According to DFT (PBEsol), InAlSb2 (P3m1) has a volume of 32 Å^3/atom.
At the r2SCAN+D3(BJ) level, Hf3SnSe8 (P2/m) shows a volume of 26 Å^3/atom.
According to GAM, BeZnSiGeAs4 (I-4) has an orientationally averaged effective hole mass (harmonic average) of 0.158 mₑ and an energy of mixing ΔE_mix (reference states: BeZnGe2As4 and BeZnSi2As4, both in space group I-4) of 5.252 meV atom⁻¹.
According to HSE06 hybrid DFT, the (110) surface of Cu2HgGeS2Te2 (Fmm2) (11.6 Å film) has an electron affinity (EA) of 4.4 eV.
According to DFT (PBEsol), the (110) surface plane of Ta4Ru (I4/m) (15.3 Å thick film) has an E_vac − EF of 4.1 eV.
At the DFT (PBEsol) level, Cl substituting for S (next to 2 Nb and 1 W) in a sheet of NbWS2Te2 (1 in 12) (remark: doubtful: the cells may differ in a second way, such as a distortion that only some of them made, so their differences needn't come from the stated change) shows an electronic density of states near the Fermi level (within about 0.4 eV) of 0.488 states/eV per atom.
According to SOGGA, the (010) surface of MoPt2Ge3 (Pmc21) (9.3 Å film) has an E_vac − EF of 4.2 eV.
According to DFT-LDA, the (001) surface plane of Fe (Fm-3m) (10.2 Å thick film) (remark: doubtful) has an E_vac − EF of 5.1 eV. Experiment gives Fe (Im-3m) a work function of 4.4 eV ((001) face, approximate value).
At the MACE-MPA-0 (machine-learned potential) level, Mg3Tl4Al2 (C2/m) shows an enthalpy of formation of 0.1 eV per atom.
According to DFT (PBEsol), Cs2SiH2F4 (C2/m) has a lowest Γ-point phonon frequency excluding acoustic modes (imaginary reported as negative) of 55.49 cm-1, an average electronic part of the relative permittivity of 2.422 and a polarization-averaged long-wavelength refractive index of 1.556.
According to mBJ, a neutral H interstitial defect in KNa2YI6 (R3) (simulation box of 30 atoms) has a calculated largest spacing between adjacent energy levels near the Fermi level of 1.867 eV and a calculated energy gap between occupied and unoccupied states of 1.867 eV.
According to HSE06 hybrid DFT, ordered GaP0.5Sb0.5 (C2/m) has an electronic density of states near the Fermi level (within about 0.4 eV) of 0.341 states/eV per atom.
At the MACE-MPA-0 (machine-learned potential) level, Cd2Hg2SiGeSe8 (C2) shows an enthalpy of formation of -0.4 eV per atom.
According to r2SCAN meta-GGA, the (010) surface of In4AlAsSb4 (Imm2) (9.0 Å film) has an E_vac − E_VBM of 4.8 eV.
According to DFT (PBEsol), a neutral missing Zr atom (next to 3 Ni, 6 Si and 5 Zr) in Zr4NiSi4 (C2/m) (pure-element reservoirs, 27-atom supercell) has a ΔEf of 4.2 eV.
At the HSE06 hybrid DFT level, Cs2CdGeSO3 (P1) shows a volume of 23 Å^3/atom.
According to MACE-MPA-0 (machine-learned potential), the (100) surface plane of NbSiSb (P4/nmm) (5.4 Å thick film) has an E_surf of 1.4 J/m².
At the DFT (PBEsol) level, a Fe-for-vanadium substitution in zircon-type LuVO4 (I41/amd) (substituted fraction x = 1/6) shows a total spin magnetic moment of the cell of 3 Bohr magnetons and a max. atomic spin moment ms of 2.001 Bohr magnetons.
At the HISS level, SrRhCoO6 (P312) shows a max. atomic spin moment ms of 1.067 Bohr magnetons.
At the BEEF-vdW level, a Fe-for-Co substitution (next to 5 Co, 2 Nb and 6 Ti) in Ti5NbCo6 (C2/m) (substituted fraction x = 1/12) (remark: doubtful: it includes the strain energy of another functional's geometry) shows a substitution energy E_sub of 0.2 eV.
According to r2SCAN meta-GGA, the (110) surface plane of TiRh4Al5 (P4/mmm) (8.3 Å thick film) has a calculated energy gap of 0.0 eV.
According to r2SCAN+rVV10, a neutral native Te interstitial in Sr3Sb2S4Te2 (R-3m) (pure-element reservoirs, 33-atom supercell) (remark: doubtful: it includes the strain energy of another functional's geometry) has a ΔEf of 2.1 eV.
At the DFT (PBEsol) level, Hf2TiCu3Ga3 (Amm2) shows an electronic density of states near the Fermi level (within about 0.4 eV) of 0.451 states/eV per atom and an energy of mixing ΔE_mix (reference states: HfCuGa and TiCuGa, both in space group P-62m) of 3.910 meV atom⁻¹.
At the r2SCAN meta-GGA level, the (100) surface plane of Ir2CoZn (I-4m2) (7.4 Å thick film) shows an electronic density of states near the Fermi level (within about 0.2 eV) of 0.831 states/eV per atom, a spin polarization P close to the Fermi level of -8.35 % and a max. atomic spin moment ms of 1.955 Bohr magnetons.
According to HSE06 hybrid DFT, a neutral missing Ru atom (8-fold site) in Ru3CoAl4 (P4/mmm) (simulation box of 32 atoms) has an electronic density of states near the Fermi level (within about 0.4 eV) of 0.427 states/eV per atom.
At the DFT (PBEsol) level, a Cu-for-Cr substitution in CrSnO2 (P63/mmc) (substituted fraction x = 1/8) (remark: doubtful: the run may have ended in a false, metastable or unconverged electronic or spin state) shows an electronic density of states near the Fermi level (within about 0.4 eV) of 0.346 states/eV per atom, a spin polarization P close to the Fermi level of 58.31 % and a total spin magnetic moment of the cell of 19.62 Bohr magnetons.
At the r2SCAN meta-GGA level, Au5Cu4Ga2 (C2/m) shows an electronic density of states near the Fermi level (within about 0.4 eV) of 0.268 states/eV per atom.
At the r2SCAN meta-GGA level, K3RbAl4As4O2 (P1) shows an enthalpy of formation of -1.3 eV per atom.
According to DFT (PBEsol), Sc substituting for Nb in L12 NbRu3 (Pm-3m) (1 in 8) has an electronic density of states near the Fermi level (within about 0.4 eV) of 1.148 states/eV per atom.
According to r2SCAN meta-GGA, Mn4GeS8 (R-3m) has an a-axis lattice constant of 6.942 Å and a c of 17.90 Å.
According to DFT (PBEsol), V4MoMn5 (P4/mmm) has a lowest Γ-point phonon frequency excluding acoustic modes (imaginary reported as negative) of 75.33 cm-1.
At the DFT (PBEsol) level, Bi substituting for Ti (next to 2 C and 4 N) in TiHfCN (Pmm2) (1 in 8) shows a substitution energy E_sub of 7.1 eV.